ScInO$_3$ (R3), neutral missing O atom (VO) (site 2 of 2), 40-site supercell by HSE06 → average outward displacement of the defect's nearest neighbors -0.031 angstrom, greatest distance moved by any host atom 0.685 angstrom
thorium disulfide (Fm$\bar{3}$m), neutral missing S atom (VS), 48-site supercell by r²SCAN → average outward displacement of the defect's nearest neighbors 0.026 angstrom, greatest distance moved by any host atom 0.107 angstrom
Ga$_2$AlN$_2$As (Pm), neutral Al on the Ga site (AlGa) (site 3 of 4), 24-site supercell by r²SCAN → average outward displacement of the defect's nearest neighbors -0.043 angstrom, greatest distance moved by any host atom 0.043 angstrom
Ca2Cu4Zn3Al (P-4m2), neutral Ca vacancy, 30-atom cell by r²SCAN → average outward displacement of the defect's nearest neighbors -0.021 angstrom, greatest distance moved by any host atom 0.170 angstrom
AuAg$_{12}$Sn$_3$ (Amm2), neutral missing Ag atom (VAg) (site 6 of 7), 32-site supercell by r²SCAN → average outward displacement of the defect's nearest neighbors -0.040 angstrom, greatest distance moved by any host atom 0.098 angstrom
Ge$_{11}$Si (P$\bar{4}$m2), neutral Si on the Ge site (SiGe) (site 3 of 6), 24-site supercell by r²SCAN → average outward displacement of the defect's nearest neighbors -0.037 angstrom, greatest distance moved by any host atom 0.038 angstrom
WMo$_2$VSe$_8$ (P3m1), neutral missing Se atom (Va$_{\mathrm{Se}}$) (site 5 of 8), 36-site supercell by r2SCAN+rVV10 → average outward displacement of the defect's nearest neighbors -0.011 angstrom, greatest distance moved by any host atom 0.079 angstrom
molybdenum trioxide (P1), neutral missing O atom (VO) (site 9 of 12), 32-site supercell by r²SCAN → average outward displacement of the defect's nearest neighbors -0.009 angstrom, greatest distance moved by any host atom 0.578 angstrom